First-principles data

Calculations on Au2Sn3 (11-20) in R-3c, rhombohedral (10.9 Å film) with r²SCAN yield an average nearest-neighbor distance of 2.683 Å, a slab thickness d between the centres of the outermost atoms of 9.656 Å and a minimum distance between any two atoms of 2.647 Å. Calculations on SnPb4Se5S in C2/m, monoclinic with HSE06 (remark: doubtful: it includes the strain energy of another functional's geometry) yield a formation energy per atom of -0.41 eV atom⁻¹.